Computed values

Calculations on the reaction N-H* + SiMe2(C2H4CF3)(NMe2) → N-SiMe2(C2H4CF3)* + HNMe2 (SiMe2(C2H4CF3)(NMe2) = (dimethylamino)dimethyl(3,3,3-trifluoropropyl)silane) on amorphous Si3N4 with 4.3 NH2 and 4.3 NH per nm² (1.16 nm² cell, gas at 10 Pa) with transition-state theory on rev-vdW-DF2//r2SCAN+rVV10 (remark: this method missed its lab check on sticking probabilities; its edge-sharing tetrahedra may be unusually reactive; one patch of a glass that a learned potential made; the slab has a lower form) yield a log10(net TOF / s⁻¹) at 150 °C, without competing reactions of -11.5, a log10(net TOF / s⁻¹) at 250 °C, without competing reactions of -10.0, a log10(net TOF / s⁻¹) at 350 °C, without competing reactions of -9.0 and a log10(net TOF / s⁻¹) at 450 °C, without competing reactions of -8.3.
Calculations on the reaction HfCp(NMe2)3 → Hf(C5H5)(NMe2)2* + NMe2* (HfCp(NMe2)3 = (cyclopentadienyl)tris(dimethylamido)hafnium) at a full inhibitor layer of (dimethylamino)trimethylsilane (bound by SiMe3(NMe2) → SiC5H14N* + ½ H2; 2.0 per nm²) on bare W(110) slab (1.48 nm² cell, gas at 10 Pa) with transition-state theory on r2SCAN+rVV10 (remark: not checked against measurements; from a constrained structure, not a true saddle; the final products' energy is unknown; the inhibitors move aside, over an unknown barrier; with estimated vibrations) yield a log10(net TOF / s⁻¹) at 150 °C, without competing reactions of -33.4, a log10(net TOF / s⁻¹) at 250 °C, without competing reactions of -28.4 and a log10(net TOF / s⁻¹) at 350 °C, without competing reactions of -25.0.
Calculations on the reaction SiH2Cl2 → SiH2Cl* + Cl* on clean p(2×2)-reconstructed Ge(100) surface with asymmetric dimers (1.28 nm² cell, gas at 10 Pa) with transition-state theory on rev-vdW-DF2//r2SCAN+rVV10 (remark: this method missed its lab check on sticking probabilities; a by-product's leaving isn't counted; a lower path may exist; the product can fall back, so it assumes a further step that takes 1 s) yield a log10(net TOF / s⁻¹) at 150 °C, without competing reactions of 0.2, a log10(net TOF / s⁻¹) at 250 °C, without competing reactions of -1.5, a log10(net TOF / s⁻¹) at 350 °C, without competing reactions of -3.1 and a log10(net TOF / s⁻¹) at 450 °C, without competing reactions of -4.3.
With transition-state theory on rev-vdW-DF2//r2SCAN+rVV10, we obtain for the reaction [C4H9S]* + WCl5 → Cl* + [C4H9S]WCl4 at a full inhibitor layer of butanethiol (bound by BuSH → C4H9S* + ½ H2; 5.6 per nm²), less one molecule per cell, on bare TiN(100) (1.78 nm² cell, gas at 10 Pa) (remark: not checked against measurements; from a constrained structure, not a true saddle; in the adsorbed product the ligand only bridges to the surface; its electronic state is in doubt; other bonds change too; the reference layer relaxed to a lower form; the top may be a constrained point on the way into the layer; with estimated vibrations) a log10(net TOF / s⁻¹) at 250 °C, without competing reactions of -6.6, a log10(net TOF / s⁻¹) at 400 °C, without competing reactions of -5.4 and a log10(net TOF / s⁻¹) at 550 °C, without competing reactions of -4.6.
Calculations on the reaction Ru(tmm)(CO)3 → RuC7H6O3(CH3)* (in which the surface's Si-C bond parts, with what it took from the surface in brackets; Ru(tmm)(CO)3 = tricarbonyl(trimethylenemethane)ruthenium) on a-SiO₂ (4.1 Si-CH₃/nm²) (1.45 nm² cell, gas at 10 Pa) with transition-state theory on r2SCAN+rVV10 (remark: this method missed its lab check on sticking probabilities; may include the release of crowding strain; one patch of a glass that a learned potential made; the saddle may be that of another motion; the slab may have a lower form; with estimated vibrations) yield a log10(net TOF / s⁻¹) at 150 °C, without competing reactions of -34.5, a log10(net TOF / s⁻¹) at 250 °C, without competing reactions of -27.5, a log10(net TOF / s⁻¹) at 350 °C, without competing reactions of -22.8 and a log10(net TOF / s⁻¹) at 450 °C, without competing reactions of -19.3.
With transition-state theory on optB88-vdW//r2SCAN+rVV10, we obtain for the reaction AsH3 → AsH2* + H* on amorphous Al2O3 with 7.2 OH per nm² (1.11 nm² cell, gas at 10 Pa) (remark: r2SCAN+rVV10 missed its lab check on sticking probabilities; one patch of a glass that a learned potential made; the product can fall back, so it assumes a further step that takes 1 s; the slab has a lower form; with estimated vibrations) a log10(net TOF / s⁻¹) at 150 °C, without competing reactions of -26.9, a log10(net TOF / s⁻¹) at 250 °C, without competing reactions of -23.9, a log10(net TOF / s⁻¹) at 350 °C, without competing reactions of -21.8 and a log10(net TOF / s⁻¹) at 450 °C, without competing reactions of -20.3.
Calculations on the reaction RuO4 → RuO3* + O* at a full inhibitor layer of pivalic acid (bound by tBuCOOH → C5H9O2* + ½ H2; 3.4 per nm²) on bare Cu(111) (1.48 nm² cell, gas at 10 Pa) with transition-state theory on rev-vdW-DF2//r2SCAN+rVV10 (remark: not checked against measurements; from a constrained structure, not a true saddle; the inhibitors move aside, over an unknown barrier; the product can fall back, so it assumes a further step that takes 1 s; with estimated vibrations) yield a log10(net TOF / s⁻¹) at 150 °C, without competing reactions of -6.2, a log10(net TOF / s⁻¹) at 250 °C, without competing reactions of -4.9 and a log10(net TOF / s⁻¹) at 350 °C, without competing reactions of -4.0.
Calculations on the reaction O-H* + HfCl4 → O-HfCl3* + HCl on amorphous TiO2 with 4.1 OH per nm² (1.46 nm² cell, gas at 10 Pa) with transition-state theory on ωB97M-V//r2SCAN+rVV10 (remark: r2SCAN+rVV10 missed its lab check on sticking probabilities; one patch of a glass that a learned potential made; with estimated vibrations) yield a log10(net TOF / s⁻¹) at 150 °C, without competing reactions of 4.1, a log10(net TOF / s⁻¹) at 250 °C, without competing reactions of 4.1, a log10(net TOF / s⁻¹) at 350 °C, without competing reactions of 4.1 and a log10(net TOF / s⁻¹) at 450 °C, without competing reactions of 4.0.
Calculations on the reaction MoF6 → MoF5* + F* on bare Co(0001) slab (0.84 nm² cell, gas at 10 Pa) with transition-state theory on rev-vdW-DF2//r2SCAN+rVV10 (remark: this method missed its lab check on sticking probabilities; other bonds change too; the product can fall back, so it assumes a further step that takes 1 s) yield a log10(net TOF / s⁻¹) at 150 °C, without competing reactions of 1.4, a log10(net TOF / s⁻¹) at 250 °C, without competing reactions of 0.2, a log10(net TOF / s⁻¹) at 350 °C, without competing reactions of -1.9 and a log10(net TOF / s⁻¹) at 450 °C, without competing reactions of -3.3.
With transition-state theory on optB88-vdW//r2SCAN+rVV10, we obtain for the reaction Ru(tmm)(CO)3 → Ru(tmm)(CO)2* + CO (Ru(tmm)(CO)3 = tricarbonyl(trimethylenemethane)ruthenium) at a full inhibitor layer of acetylacetone (enol) (bound by Hacac + OH* → C5H7O2* + H2O; 3.3 per nm²), less one molecule per cell, on a-HfO₂ with a surface OH coverage of 6.7 per nm² (1.19 nm² cell, gas at 10 Pa) (remark: not checked against measurements; from a constrained structure, not a true saddle; one patch of a glass that a learned potential made; with estimated vibrations) a log10(net TOF / s⁻¹) at 150 °C, without competing reactions of -20.0, a log10(net TOF / s⁻¹) at 250 °C, without competing reactions of -16.3 and a log10(net TOF / s⁻¹) at 350 °C, without competing reactions of -13.7.
With transition-state theory on r2SCAN+rVV10, we obtain for the reaction Ru(EtCp)2 → C14H17Ru* + H* (by C-H scission; Ru(EtCp)2 = bis(ethylcyclopentadienyl)ruthenium) at a full inhibitor layer of trimethoxy(propyl)silane (bound by Si(nPr)(OMe)3 → SiC6H15O3* + ½ H2; 1.9 per nm²) on bare Ru(0001) slab (1.57 nm² cell, gas at 10 Pa) (remark: not checked against measurements; an unconfirmed saddle; assumes that the H is carried off; with estimated vibrations) a log10(net TOF / s⁻¹) at 150 °C, without competing reactions of -10.5, a log10(net TOF / s⁻¹) at 250 °C, without competing reactions of -8.8 and a log10(net TOF / s⁻¹) at 350 °C, without competing reactions of -7.6.
Calculations on the reaction MoOCl4 → MoCl4* + O* at a full inhibitor layer of aniline (bound by aniline → C6H6N* + ½ H2; 2.6 per nm²) on bare Mo(110) (1.54 nm² cell, gas at 10 Pa) with transition-state theory on rev-vdW-DF2//r2SCAN+rVV10 (remark: not checked against measurements; each molecule is taken to wait as the bound ion; from a constrained structure, not a true saddle; the adsorbed precursor is ionized, so this holds only at about one per cell; the product can fall back, so it assumes a further step that takes 1 s; with estimated vibrations) yield a log10(net TOF / s⁻¹) at 250 °C, without competing reactions of -4.9, a log10(net TOF / s⁻¹) at 400 °C, without competing reactions of -3.9 and a log10(net TOF / s⁻¹) at 550 °C, without competing reactions of -3.6.
Calculations on the reaction RuCpEt(CO)2 → Ru(C5H5)(CO)2* + Et* (RuCpEt(CO)2 = dicarbonyl(cyclopentadienyl)(ethyl)ruthenium) on hydroxylated ZrO₂(1̄11) in the monoclinic phase, with 4.5 bridging OH/nm² (1.33 nm² cell, gas at 10 Pa) with transition-state theory on r2SCAN+rVV10 (remark: this method missed its lab check on sticking probabilities; a higher saddle may lie on the way; a lower path may exist; the product can fall back, so it assumes a further step that takes 1 s; the saddle covers only part of the step; with estimated vibrations) yield a log10(net TOF / s⁻¹) at 150 °C, without competing reactions of -17.3, a log10(net TOF / s⁻¹) at 250 °C, without competing reactions of -16.7, a log10(net TOF / s⁻¹) at 350 °C, without competing reactions of -16.3 and a log10(net TOF / s⁻¹) at 450 °C, without competing reactions of -16.0.
With transition-state theory on r2SCAN+rVV10, we obtain for the reaction BuSH → SBu* + H* (by S-H scission, opening one of the surface's Si-Si bonds; BuSH = butanethiol) on OH- and H-passivated Si(100)-(2×1) with one of each on every dimer and the OH groups lined up on a single side of the row (1.18 nm² cell, gas at 10 Pa) (remark: this method missed its lab check on sticking probabilities; the product can fall back, so it assumes a further step that takes 1 s; with estimated vibrations) a log10(net TOF / s⁻¹) at 150 °C, without competing reactions of -13.9, a log10(net TOF / s⁻¹) at 250 °C, without competing reactions of -11.8, a log10(net TOF / s⁻¹) at 350 °C, without competing reactions of -11.8 and a log10(net TOF / s⁻¹) at 450 °C, without competing reactions of -12.3.